PET-MAD-S 1.6 (machine-learned potential) run on Sb4Se3Te3, sheet, -1.5% biaxial strain in its plane finished: elastic strain energy = 3.162 meV per atom, mean in-plane stress (σxx + σyy)/2 (negative in compression) = -1.155 N/m
GGA-PBE run on KSn2AsBr2 (space group P-6m2), [0001]–[11-20] shear strain: +1.2% finished: elastic strain energy = 0.233 meV per atom, tangential stress = 0.195 GPa
GGA-PBE run on Hf2SnSiO8 (space group Cmm2), under biaxial strain of +1.5% in the (010) plane, other dimensions fixed (remark: doubtful) finished: elastic strain energy = 8.067 meV per atom
r2SCAN meta-GGA run on ScInN2 (space group R-3m), +3% strain applied along the [1-100] axis (remark: doubtful: it includes the strain energy of another functional's geometry) finished: elastic strain energy = 16.04 meV per atom
GGA-PBEsol run on Te5Se7 (space group P1), (001) plane strained biaxially by -1% finished: elastic strain energy = 1.159 meV per atom, ⟨σ∥⟩ (tension positive) = -0.610 GPa
GGA-PBE run on SrPtSb (space group P-6m2), (0001) plane strained biaxially by +1.5% (remark: doubtful) finished: elastic strain energy = 5.750 meV per atom
MACE-MPA-0 (machine-learned potential) run on CrAlB3 (space group Cm), (001) plane strained biaxially by -1% finished: elastic strain energy = 2.731 meV per atom, ⟨σ∥⟩ (tension positive) = -4.971 GPa
PET-OMAD-S+D3(BJ) (machine-learned potential) run on SnSSe (space group Cm), under biaxial strain of +2.4% in the (100) plane, other dimensions fixed finished: elastic strain energy = 9.412 meV per atom, ⟨σ∥⟩ (tension positive) = 2.635 GPa
GGA-PBE run on LaPb2NbO6 (space group Amm2), (001) plane strained biaxially by +0.75% finished: elastic strain energy = 0.648 meV per atom, ⟨σ∥⟩ (tension positive) = 0.830 GPa
Buckingham (force field) run on rutile titanium(IV) oxide (space group P42/mnm), -2% strain applied along the [001] axis finished: elastic strain energy = 4.730 meV per atom, σ (uniaxial, tension positive) = -7.506 GPa
GGA-PBE run on Na2FBr (space group Pmmn), under biaxial strain of -2.4% in the (100) plane, other dimensions fixed finished: elastic strain energy = 5.241 meV per atom, ⟨σ∥⟩ (tension positive) = -1.657 GPa
GGA-PBE run on R8 elemental silicon (space group R-3), +0.5% strain applied along the [0001] axis finished: elastic strain energy = 0.168 meV per atom, σ (uniaxial, tension positive) = 0.603 GPa